crystal & symmetry & case & theory & remark & result \\
\hline
AlN & P63mc, no. 186 & (01-12) cleavage, wurtzite structure, a corrugated cut whose sides interlock by 0.61 Å, with N outermost on both sides & r2SCAN meta-GGA & this cut was chosen for its relaxed work, and a flat one may break fewer bonds & number of broken bonds per unit area 17.6 per nm² \\
MgF2 & P42/mnm, no. 136 & (101) cleavage, rutile phase, fluorine termination on both faces, cut through a 1.00 Å interlayer gap & r2SCAN meta-GGA & - & number of broken bonds per unit area 15.7 per nm²; longitudinal elastic constant normal to the plane 196 GPa \\
InAs & F-43m, no. 216 & (110) cleavage, interlayer spacing 2.16 Å at the cut, mixed In/As termination on both faces & r2SCAN meta-GGA & - & number of broken bonds per unit area 7.6 per nm²; longitudinal elastic constant normal to the plane 102 GPa \\
CaF2 & Fm-3m, no. 225 & (311) cleavage, CaF2-type, non-planar cut with the two halves interlocked by 0.82 Å, each terminated by fluorine & r2SCAN meta-GGA & this cut was chosen for its relaxed work, and a flat one may break fewer bonds & number of broken bonds per unit area 61.2 per nm² \\
CoAl & Pm-3m, no. 221 & (111) cleavage, complementary Al- and Co-terminated surfaces, initial interplanar distance 0.81 Å at the cleavage plane & r2SCAN meta-GGA & - & number of broken bonds per unit area 87.1 per nm²; longitudinal elastic constant normal to the plane 420 GPa \\
Ag & Fm-3m, no. 225 & (110) cleavage, fracture between adjacent planes of atoms initially 1.45 Å apart & r2SCAN meta-GGA & - & number of broken bonds per unit area 50.3 per nm²; longitudinal elastic constant normal to the plane 149 GPa \\
Be & P63/mmc, no. 194 & (10-10) cleavage, fracture between adjacent planes of atoms initially 1.31 Å apart & r2SCAN meta-GGA & - & number of broken bonds per unit area 74.3 per nm²; longitudinal elastic constant normal to the plane 325 GPa \\
PtAl2 & Fm-3m & cleavage on the (110) plane, fluorite-type structure, cut between atomic planes 2.09 Å apart, with Pt and Al outermost on both sides & r2SCAN meta-GGA & - & number of broken bonds per unit area 32.5 per nm²; longitudinal elastic constant normal to the plane 205 GPa \\
NaCl & Fm-3m, no. 225 & (211) cleavage, interlayer spacing 1.14 Å at the cut, mixed Na/Cl termination on both faces & r2SCAN meta-GGA & - & number of broken bonds per unit area 20.8 per nm²; longitudinal elastic constant normal to the plane 51 GPa \\
RhAl & Pm-3m, no. 221 & (111) cleavage, complementary Al- and Rh-terminated surfaces, initial interplanar distance 0.86 Å at the cleavage plane & r2SCAN meta-GGA & - & number of broken bonds per unit area 78.2 per nm²; longitudinal elastic constant normal to the plane 379 GPa \\
CoSi2 & Fm-3m, no. 225 & (111) cleavage, C1 (fluorite) structure, split across an interplanar gap of 1.53 Å, exposing silicon on each side & r2SCAN meta-GGA & - & number of broken bonds per unit area 40.9 per nm²; longitudinal elastic constant normal to the plane 336 GPa \\
C & P63/mmc, no. 194 & (10-10) cleavage, graphite-like structure, atoms of one plane shared between the two cleavage faces & r2SCAN+rVV10 & this cut was chosen for its relaxed work, and a flat one may break fewer bonds & number of broken bonds per unit area 12.2 per nm² \\